Computed values

Task: estimate the ωB97X-D3(BJ) result for gaseous CFClI⁻ (singlet, anion of: chlorofluoroiodomethyl radical).
Answer: zero-point energy 0.166 eV

Q: What does B2GP-PLYP-D3(BJ)//ωB97X-D3(BJ) give for the gas-phase dissociative ionization e⁻ + SbH2Ph → SbHPh⁺ + H + 2 e⁻ (remark: not checked against measurements)?
A: The thermochemical threshold energy at 0 K is 9.95 eV.

Task: estimate the LAK ΔSCF on r²SCAN geometries result for a hydroxyl's O at interstitial H (charge +1) in am-InGaZnO$_4$ (remark: a learned potential made the glass; without the cell's charged background, about 0.2 eV higher per unit of positive charge; some sites aren't minima in HSE06; some sites include a lasting rearrangement of the glass).
Answer: core-level O 1s binding-energy shift (relative to its element's mean in the defect-free film, mean over the 4 sites where it's bonded to 2 In and 1 Zn) 1.45 eV, core-level O 1s binding-energy shift (relative to its element's mean in the defect-free film, mean over the 3 sites where it's bonded to 3 In) 1.74 eV, core-level O 1s binding-energy shift (relative to its element's mean in the defect-free film, mean over the 8 sites where it's bonded to 1 In and 1 Ga) 1.35 eV, core-level O 1s binding-energy shift (relative to its element's mean in the defect-free film, mean over the 8 sites where it's bonded to 1 In, 1 Ga and 1 Zn) 1.71 eV, core-level O 1s binding-energy shift (relative to its element's mean in the defect-free film, mean over the 4 sites where it's bonded to 1 In and 1 Zn) 1.20 eV and core-level O 1s binding-energy shift (relative to its element's mean in the defect-free film, mean over the 11 sites where it's bonded to 1 In and 2 Zn) 1.47 eV

Q: What does ωB97M-V//ωB97X-D3(BJ) give for the gas-phase DEA pathway of Fe(CO)$_3$(OH$_2$) with Fe(CO)$_3$⁻ as the ionic fragment and H$_2$O as the neutral fragment (remark: not checked against measurements; a ground state's spin is unsure)?
A: The thermochemical threshold energy at 0 K is -0.60 eV.

Q: What does RPBE on PBEsol geometries give for substitutional Pd (Cu site) at the 1/2⟨110⟩ dislocation of edge character in Cu (Fm$\bar{3}$m) (b = 1/2⟨110⟩, line direction ⟨112⟩, slip plane (111), defect spacing of 8.7 Å along the line) (remark: the same calculation in r2SCAN missed its lab check)?
A: The binding energy to the dislocation (positive if they attract) is 0.11 eV.

Q: What does r²SCAN+rVV10 give for monoclinic (P21/c) Hf0.5Zr0.5O2 with S on 6.25% of the anion sites (σ = 0, single SQS configuration, Hf$_{16}$Zr$_{16}$O$_{60}$S$_4$)?
A: The effective coordination number of Hf is 6.6, the mean bond length of Hf is 2.146 Å, the effective coordination number of Zr is 6.4, the mean bond length of Zr is 2.157 Å, the effective coordination number of O is 3.4 and the mean bond length of O is 2.145 Å.

Q: What does rev-vdW-DF2 give for the reaction RuCp2* → Ru(cyclo[CCHCHCHCH])(Cp)* + H* on Ru(0001) precovered with 7.5 NH per nm² (cell cross-section 1.59 nm^2) (remark: this method missed its lab check on clean surfaces' barriers; it binds differently on the clean surface)?
A: The energy of the transition state less that on the clean surface, both relative to the gas is 0.61 eV.

Task: estimate the ωB97X-D3(BJ) result for gaseous MoH3⁺ (quintet, rearranged, cation of: molybdenum trihydride).
Answer: harmonic wavenumber (mode 1 of 6 in ascending order) 358 cm-1, harmonic wavenumber (mode 2 of 6 in ascending order) 406 cm-1, harmonic wavenumber (mode 3 of 6 in ascending order) 806 cm-1, harmonic wavenumber (mode 4 of 6 in ascending order) 1213 cm-1, harmonic wavenumber (mode 5 of 6 in ascending order) 1991 cm-1 and harmonic wavenumber (mode 6 of 6 in ascending order) 3832 cm-1

Q: What does rev-vdW-DF2 on r²SCAN+rVV10 geometries give for single Hf atom on freestanding 1H-MoS$_2$ monolayer with two adjacent S column vacancies (four S atoms missing) (remark: the same calculation in r2SCAN+rVV10 missed its lab check)?
A: The energy relative to the free atom (at the transition state for passing through) is -4.33 eV and the energy relative to an adatom on the pristine sheet (at the transition state for passing through) is -1.72 eV.

Q: What does HSE06 on r²SCAN+rVV10 geometries give for the nonpolar Pbcn phase of HfO$_2$ with 12.5% cation-site La and 6.25% anion-site F substitution (σ = 0, single SQS configuration, Hf$_{28}$La$_4$O$_{60}$F$_4$) (remark: not checked against measurements)?
A: The highest filled level relative to the polar Pca21 phase's (aligned at the anions) is -0.26 eV and the lowest empty level relative to the polar Pca21 phase's (aligned at the anions) is 0.26 eV.

Q: What does HISS + transition-state theory with a kT/h prefactor give for a near-interface N dangling bond back-bonded to three Ga for SiO$_2$ on polar GaN faces (1.0 Å into the GaN from interface 2, the N face, (000-1), of GaN against SiO2, total charge 0, reaction: among the atoms of N-H + H′2, a step that breaks H-H and forms N-H and Si-H) (remark: one path at one site in one model; a more direct path may be much lower; not checked against measurements)?
A: The log10 of the zero-point-corrected forward rate per second (at 125 °C) is 2.0, the log10 of the zero-point-corrected forward rate per second (at 400 °C) is 6.7, the log10 of the zero-point-corrected reverse rate per second (at 125 °C) is 3.2 and the log10 of the zero-point-corrected reverse rate per second (at 400 °C) is 7.4.

Task: estimate the rev-vdW-DF2 result for the band of the scissor of NH2 bonded to Si (2 modes per cell) at the reacting site before the step N-H* + SiMe3Cl → N-SiMe2Cl* + CH4 on β-Si$_3$N$_4$(0001) with 6.0 NH$_2$/nm² and 6.0 NH/nm² (supercell cross-section 1.5 nm²) (remark: such values missed their lab check in r2SCAN+rVV10).
Answer: harmonic wavenumber (intensity-weighted mean) 1479 cm-1